Simulation summary

At the HSE06 level, CdCrRh2 in P4/mmm (remark: without LO-TO splitting) shows a highest zone-center phonon frequency of 310 cm⁻¹.